DFT results

Crystal, Space group, System, Functional, "Average S–Si bond length (2 bonds of the defect S, 64-site supercell, single k-point) [Å]", "d(Cl–Si) at the defect (64-atom host supercell, 1 k-point) [Å]"
diamond cubic Si, Fd3̄m, "substitutional S impurity adjacent to a Cl interstitial, charge state 0, Cs symmetry", RPBE at r2SCAN's lattice, 2.186, 2.194